gaseous W(CO)4(CNMe) (name: tetracarbonyl(methyl isocyanide)tungsten) was studied in binary-encounter-Bethe (BEB) theory on G0W0 levels//ωB97X-D3(BJ) (remark: not checked against measurements), where its electron-impact ionization rate coefficient (Maxwellian electrons, kT = 2 eV) equals 1.8e-15 m³/s, its electron-impact ionization rate coefficient (Maxwellian electrons, kT = 3 eV) equals 9.1e-15 m³/s, its electron-impact ionization rate coefficient (Maxwellian electrons, kT = 5 eV) equals 4.3e-14 m³/s and its electron-impact ionization rate coefficient (Maxwellian electrons, kT = 10 eV) equals 1.9e-13 m³/s.